With SevenNet-l3i5 (machine-learned potential), we obtain for Hf<sub>4</sub>C<sub>2</sub>AsTe [P-6m2] a frequency of the lowest Γ-point optical mode (negative values denote imaginary frequencies) of 47.89 1/cm.
Calculations on CaFeSn3 [I4mm] with DFT-PBEsol yield a frequency of the lowest Γ-point optical mode (negative values denote imaginary frequencies) of 57.70 1/cm.